Calculated properties

Formula, Case, Method, Remark, Result
"a-InGaZnO4 (low density, 4.75 g/cc)", "Zn atom (neighbours O at 1.89, 2.02 and 2.11 Å; H at 1.75 Å; nearest metal Ga at 2.82 Å; 1.71 Å from the defect) at an O vacancy holding one H (charge 0; as H on metal; the missing O was bonded to 1 In, 1 Ga and 1 Zn; nearest metals Zn at 1.7 Å, Ga at 1.9 Å, In at 2.8 Å, Ga at 3.2 Å and Zn at 3.7 Å)", r2SCAN meta-GGA, a learned potential made the glass; it may ionize in a larger cell; this form is never the stable one in HSE06, s-projected atomic spin population (PAW sphere) 0.016 electrons; p spin population ρp inside the atom's PAW sphere 0.014 electrons; d-orbital spin population in the atom's PAW sphere 0.005 electrons
the gas-phase ion-pair formation e⁻ + SiF3(OH) → SiF3⁺ + OH⁻ + e⁻, -, CCSD(T)//ωB97X-D3(BJ), not checked against measurements, reaction threshold energy from thermochemistry at 0 K 13.30 eV